DFT results

Formula	Case	Functional	Remark	Energy relative to the bulk rutile (P42/mnm) phase and free H2O at 0 K [meV per cation]	Energy of the crystal that it was cut from relative to the bulk rutile (P42/mnm) phase [meV per cation]
a free-standing (112) film of 6 cation layers cut from anatase (I41/amd) TiO2	with 1 H2O taken up on each face per 29 Å² cell	HSE06 on r2SCAN+rVV10 geometries	not checked against measurements; these methods wrongly put other TiO2 phases below rutile	-3.7	-91.7